Simulation summary

Co (space group Fm-3m), Hf substituting for Co, 12.5% Hf / LDA / density of states within about 0.4 eV of the Fermi level: 1.413 states/eV per atom / spin polarisation near the Fermi level: -25.69 % / net spin moment of the cell: 7.815 μB / largest spin moment on one atom: 1.332 μB
Ag5Al6 (space group C2/m, #12), germanium atom occupying an aluminum lattice site (next to 2 Ag and 10 Al), substituted fraction x = 1/18 / HSE06 / density of states within about 0.4 eV of the Fermi level: 0.250 states/eV per atom